Computed values

adsorbate-free Cu(111), surface Cu atom (bonded to 9 Cu, and to Zn of the adsorbate; level with the adsorbate-free surface's top heavy atom; one of 3 alike) beside reacted ZnEt2 (split into C2H5Zn (on Cu) and C2H5 (on Cu)), at a coverage of 0.67/nm² by r2SCAN ΔSCF on r2SCAN+rVV10 geometries (remark: its lab check passed, but had no case like this; other products may be lower) => core-level Cu 2p3/2 binding energy (from the Fermi level, calibrated to one measured line) 932.74 eV, core-level Cu 2p3/2 binding-energy shift (relative to the substrate's own line) -0.06 eV, initial-state part of the Cu 2p3/2 shift (relative to the substrate's own line) -0.06 eV, final-state (screening) part of the Cu 2p3/2 shift (relative to the substrate's own line) 0.00 eV